DFT results

## Ag(001)/orthorhombic perovskite-structured LaScO$_{3}$(100) interface
r²SCAN+rVV10 results
interfacial separation: 2.27 angstrom

## Al$_{0.875}$In$_{0.125}$As/Al$_{0.0625}$In$_{0.9375}$As heterostructure (substrate: InP(001))
HSE06+SOC results
CBM of Al0.0625In0.9375As relative to Al0.875In0.125As: -0.798 eV
VBM of Al0.875In0.125As relative to Al0.0625In0.9375As: -0.416 eV
computed energy gap of Al0.875In0.125As: 1.679 eV
computed energy gap of Al0.0625In0.9375As: 0.465 eV

## Sn substituting for Si at the C49-TiSi$_{2}$(010)/Si(001) interface, areal density 1.69 × 10¹⁴ cm⁻²
HSE06 hybrid DFT results
remark: the contact is strongly strained; an idealized interface; the same calculation in r2SCAN failed its lab check
relative energy when substituting for Si in the bulk-like region of Si (main interface site = 0): 0.30 eV
ΔE (substituting for Si in Si atomic layer 3, relative to the main interface site): 0.11 eV
energy with respect to the main interfacial site when replacing Si in the first atomic layer of silicon: 0.00 eV
E(X_Si, first atomic layer of C49-TiSi$_{2}$) − E(X, main interface site): 0.05 eV
relative substitution energy, Si site, C49-TiSi$_{2}$ bulk, vs. main interface site: 1.54 eV

## Na$_{0.5}$Ag$_{0.5}$Ta$_{0.75}$Sb$_{0.25}$O$_{3}$/KTaO$_{3}$ heterostructure (substrate: KTaO$_{3}$(001))
a dielectric-dependent hybrid+SOC results
VBM of Na$_{0.5}$Ag$_{0.5}$Ta$_{0.75}$Sb$_{0.25}$O$_{3}$ relative to KTaO$_{3}$: 0.454 eV
computed energy gap of Na$_{0.5}$Ag$_{0.5}$Ta$_{0.75}$Sb$_{0.25}$O$_{3}$: 3.634 eV
computed energy gap of KTaO$_{3}$: 3.775 eV